Computed values

Crystal	System	Functional	Remark	Result
OH-terminated amorphous HfO₂ (6.7 OH nm⁻²)	reaction Hf(NMe2)4 → HfC8H24N4(H)* (in which the surface's O-H bond parts, with what it took from the surface in brackets; Hf(NMe2)4 = tetrakis(dimethylamido)hafnium) at a full inhibitor layer of butyltrihydroxysilane (bound by Si(nBu)(OH)3 + OH* → SiC4H11O3* + H2O; 4.2 per nm²), less one molecule per cell,, 1.19 nm² cell	HSE06-D3(BJ)//r2SCAN+rVV10	not checked against measurements; one patch of a glass that a learned potential made; the reference layer relaxed to a lower form	reaction energy to the adsorbed products, relative to the separated reactants -1.53 eV
OH-terminated amorphous SiO₂ (4.1 OH nm⁻²)	reaction [C4H10O3P]* + Mo(PhEt)2 → [C4H10O3P]Mo(PhEt)* + PhEt (Mo(PhEt)2 = bis(ethylbenzene)molybdenum) at a full inhibitor layer of butylphosphonic acid (bound by BuPO3H2 + OH* → PC4H10O3* + H2O; 3.4 per nm²), less one molecule per cell,, 1.45 nm² cell, gas at 10 Pa	transition-state theory on r2SCAN+rVV10	not checked against measurements; no saddle was found; one patch of a glass that a learned potential made; the products lie above the transition state; the slab has a lower form; with estimated vibrations	log₁₀ of the net reaction rate per surface site (s⁻¹) at 150 °C, side reactions ignored -25.9; log₁₀ of the net reaction rate per surface site (s⁻¹) at 350 °C, side reactions ignored -16.3
amorphous Si3N4 with 4.3 NH2 and 4.3 NH per nm²	reaction [C2H4S2]H* + Ru(EtCp)2 → [C2H4S2]Ru(EtCp)* + EtCpH (Ru(EtCp)2 = bis(ethylcyclopentadienyl)ruthenium) at a full inhibitor layer of 1,2-ethanedithiol (bound by ethanedithiol + NH2* → C2H5S2* + NH3; 3.4 per nm²), 1.16 nm² cell, gas at 10 Pa	transition-state theory on optB88-vdW//r2SCAN+rVV10	not checked against measurements; its edge-sharing tetrahedra may be unusually reactive; one patch of a glass that a learned potential made; the reference layer relaxed to a lower form; the slab has a lower form; with estimated vibrations	log k_b (base 10, backward reaction, s⁻¹) at 250 °C 4.8; 250 °C desorption rate constant of the gaseous product, as log10(k/s⁻¹) 12.9; log10 of the probability of reaction per gas-surface collision at 250 °C -10.6
clean cobalt (0001) surface	reaction Ru(acac)2(CO)2 → Ru(acac)(CO)2* + acac* (Ru(acac)2(CO)2 = bis(acetylacetonato)dicarbonylruthenium), 1.47 nm² cell, gas at 10 Pa	transition-state theory on optB88-vdW//r2SCAN+rVV10	r2SCAN+rVV10 missed its lab check on sticking probabilities; a higher saddle may lie on the way; crowded by its periodic images; the adsorbed molecule has a nearly broken bond	log₁₀ of the net reaction rate per surface site (s⁻¹) at 150 °C, side reactions ignored 3.9; log₁₀ of the net reaction rate per surface site (s⁻¹) at 250 °C, side reactions ignored 4.1; log₁₀ of the net reaction rate per surface site (s⁻¹) at 350 °C, side reactions ignored 3.6; log₁₀ of the net reaction rate per surface site (s⁻¹) at 450 °C, side reactions ignored 1.2
(2×1) oxygen-covered Mo(110) surface (½ ML in threefold sites)	bis(ethylcyclopentadienyl)ruthenium adsorbed on a full inhibitor layer of (dimethylamino)trimethylsilane (bound by SiMe3(NMe2) → SiC3H9* + C2H6N*; 1.1 per nm²), 1.82 nm² cell	r2SCAN+rVV10	-	shortest H–O distance between the molecule and the surface (H in the molecule, O in the surface) 2.22 Å; Δz of the precursor's Ru from the undisturbed layer's top heavy atom, positive above it 1.5 Å; net charge of the adsorbed molecule by Bader charge analysis 0.01 e
clean tungsten (110) surface	reaction [C6H5FN]* + MoCl5 → Cl* + [C6H5FN]MoCl4* at a full inhibitor layer of FC6H4NH2 (bound by FC6H4NH2 → C6H5NF* + ½ H2; 2.7 per nm²), 1.48 nm² cell	r2SCAN+rVV10	not checked against measurements	reaction energy to the adsorbed products, relative to the separated reactants -2.02 eV
hydroxylated (0001) face of hexagonal wurtzite ZnO with OH in bridging positions at 5.6 groups per nm²	reaction HfCl4 → HfCl3* + Cl* at a full inhibitor layer of butanethiol (bound by BuSH + OH* → C4H9S* + H2O; 5.5 per nm²), less one molecule per cell,, 1.44 nm² cell	r2SCAN+rVV10	not checked against measurements; in the adsorbed product the ligand only bridges to the surface; other bonds change too; the polar slab has an unscreened field	reaction energy to the adsorbed products, relative to the separated reactants -1.41 eV
bare Ru(0001)	reaction Hf(NMe2)4 → C8H23HfN4* + H* (by C-H scission; Hf(NMe2)4 = tetrakis(dimethylamido)hafnium) at a full inhibitor layer of octylphosphonic acid (bound by OctPO3H2 → PC8H18O3* + ½ H2; 5.7 per nm²), less one molecule per cell,, 1.57 nm² cell, gas at 10 Pa	transition-state theory on r2SCAN+rVV10	not checked against measurements; from a constrained structure, not a true saddle; the final products' energy is unknown; the reference layer relaxed to a lower form; with estimated vibrations	log₁₀ of the net reaction rate per surface site (s⁻¹) at 150 °C, side reactions ignored -71.2; log₁₀ of the net reaction rate per surface site (s⁻¹) at 250 °C, side reactions ignored -58.9; log₁₀ of the net reaction rate per surface site (s⁻¹) at 350 °C, side reactions ignored -50.5
a-MoO₃ with 4.1 OH/nm² (Mo native oxide model)	reaction O-H* + Ru(tmm)(CO)3 → O-Ru(CO)3(tmm·H)* (Ru(tmm)(CO)3 = tricarbonyl(trimethylenemethane)ruthenium) at a full inhibitor layer of aniline (bound by aniline + OH* → C6H6N* + H2O; 2.7 per nm²), less one molecule per cell,, 1.46 nm² cell, gas at 10 Pa	transition-state theory on r2SCAN+rVV10	not checked against measurements; a structure isn't fully relaxed; from a constrained structure, not a true saddle; one patch of a glass that a learned potential made; the product can fall back, so it assumes a further step that takes 1 s; with estimated vibrations	log₁₀ of the net reaction rate per surface site (s⁻¹) at 150 °C, side reactions ignored -7.5; log₁₀ of the net reaction rate per surface site (s⁻¹) at 250 °C, side reactions ignored -8.6; log₁₀ of the net reaction rate per surface site (s⁻¹) at 350 °C, side reactions ignored -9.4
silicon (100)-(2×1) surface in which every dimer carries one NH₂ group and one hydrogen atom (NH₂ always on the same side of the row)	reaction N-H* + HfCl4 → N-HfCl3* + HCl, 1.18 nm² cell, gas at 10 Pa	transition-state theory on r2SCAN+rVV10	this method missed its lab check on sticking probabilities; with estimated vibrations	log10 of the attempt frequency for reaction from the adsorbed state in s⁻¹ at 250 °C 12.7; log10 of the first-order rate constant for reaction of the adsorbed species, in s⁻¹, at 250 °C 1.9
clean copper (111) surface	reaction [C4H11O3Si]H* + Hf(NMe2)4 → [C4H11O3Si]Hf(NMe2)3* + HNMe2 (Hf(NMe2)4 = tetrakis(dimethylamido)hafnium) at a full inhibitor layer of butyltrihydroxysilane (bound by Si(nBu)(OH)3 → SiC4H11O3* + ½ H2; 5.4 per nm²), 1.48 nm² cell	r2SCAN+rVV10	not checked against measurements; from a constrained structure, not a true saddle; the reference layer relaxed to a lower form	apparent activation energy relative to the separated reactants 4.10 eV; activation energy from the adsorbed state 4.65 eV
pristine (100) surface of TiN	MoCl5 adsorbed on a full inhibitor layer of iodoethane (bound by EtI → C2H5* + I*; 1.7 per nm²), less one molecule per cell,, 1.78 nm² cell	r2SCAN+rVV10	its electronic state is in doubt; the inhibitors move aside, over an unknown barrier	shortest Cl–Ti distance between the molecule and the surface (Cl in the molecule, Ti in the surface) 2.40 Å; Δz of the precursor's Mo from the undisturbed layer's top heavy atom, positive above it -0.5 Å; net charge of the adsorbed molecule by Bader charge analysis -1.37 e
clean a-Al₂O₃ surface	reaction RuCp2 → Ru(C5H5)* + C5H5* (RuCp2 = bis(cyclopentadienyl)ruthenium), 1.11 nm² cell	r2SCAN+rVV10	this method missed its lab check on barriers; a lower path may exist; one patch of a glass that a learned potential made	apparent activation energy relative to the separated reactants 1.41 eV
pristine (110) surface of NiAl	reaction HfCl4 → HfCl3* + Cl* at a full inhibitor layer of butanethiol (bound by BuSH → C4H9S* + ½ H2; 6.5 per nm²), 0.92 nm² cell, gas at 10 Pa	transition-state theory on r2SCAN+rVV10	not checked against measurements; an inhibitor lifts off the surface, over an unknown barrier; from a constrained structure, not a true saddle; includes a rearrangement of the surface; its electronic state is in doubt; the final products' energy is unknown; the inhibitors move aside, over an unknown barrier; with estimated vibrations	log₁₀ of the net reaction rate per surface site (s⁻¹) at 150 °C, side reactions ignored -34.1; log₁₀ of the net reaction rate per surface site (s⁻¹) at 250 °C, side reactions ignored -27.6; log₁₀ of the net reaction rate per surface site (s⁻¹) at 350 °C, side reactions ignored -23.2
4H-SiC(0001) slab with every top-layer silicon atom terminated by one hydrogen atom	reaction Si-H* + Hf(NEtMe)4 → Si-Hf(NEtMe)3* + HNEtMe (Hf(NEtMe)4 = tetrakis(ethylmethylamido)hafnium), 1.56 nm² cell	rev-vdW-DF2//r2SCAN+rVV10	r2SCAN+rVV10 missed its lab check on barriers; a lower path may exist; on the hexagonally stacked one of this polytype's two terraces; the saddle may be that of another motion	activation energy from the adsorbed state 1.66 eV; apparent activation energy relative to the separated reactants 1.03 eV
Si₀.₅Ge₀.₅(100)(2×1) at 1 ML H coverage (one H on each dimer atom)	bis(cyclopentadienyl)ruthenium adsorbed, 1.22 nm² cell, gas at 10 Pa	transition-state theory on HSE06-D3(BJ)//r2SCAN+rVV10	not checked against measurements; one random arrangement of the alloy	log10 of the equilibrium site occupancy (fraction of sites) by the intact molecule at 250 °C, neglecting reactions -6.3